Computed values

Task: estimate the r2SCAN shifted to the HSE06 gap result for Li3Ce2PuS6 (C2/m).
Answer: 589 nm index of refraction with vibration direction nearly normal to (001) 2.19, 589 nm refractive index along an indicatrix axis inclined at 4° to a 2.36 and refractive index nb at 589 nm 2.41

Task: estimate the r2SCAN + SOC result for GaGeSe (R-3m) (remark: The undoped crystal's own electrons and holes change the coefficient by 10 μV/K or more up to 10¹⁸ per cm³ at 900 K, and the second set's often at heavier doping and lower temperature too. Those values hang on the gap, and on giving electrons and holes the same relaxation time. r2SCAN usually makes a gap too narrow. HSE06 gives these bands a gap of 0.98 eV).
Answer: undoped electrical conductivity over relaxation time at 300 K 4.2e-06 ×10¹⁸ per Ω m s

Task: estimate the r2SCAN + SOC result for RhPd2Cu (P4/mmm).
Answer: MAE per unit volume 0.27 MJ/m³, magnetocrystalline anisotropy energy 0.093 meV per magnetic atom, anisotropy field Ba 1.7 T and hardness parameter κ 1.44

Task: estimate the r²SCAN result for Hf3Pd2PtAl3 (P-6).
Answer: Pt-site Vzz 9.57 ×10²¹ V/m² and EFG asymmetry parameter η at the Pt site 0.00